formula  symmetry  case  functional  remark  nearest-neighbour Mg–N distance, charge state +1 [Å]  nearest-neighbour Mg–N distance, charge state 0 [Å]
monoclinic Al7BN8  No. 8  interstitial Mg (Mg_i), atomically ordered alloy  r2SCAN  the guest may have taken a host atom's site  2.02  2.06